* V4C2AsCl [P-6m2]: PBEsol E_f -0.61 eV/atom